DFT results

Nb3Rh in Pm-3n | r²SCAN | a: 5.149 Å; vs measured: a = 5.132 Å (W3O type (cP8), polycrystal, X-ray diffraction)